Q: What does DFT (PBEsol) give for cubic V3MnFe2C (#227)?
A: The electron-phonon resistivity at 300 K is 163.5 uOhm cm.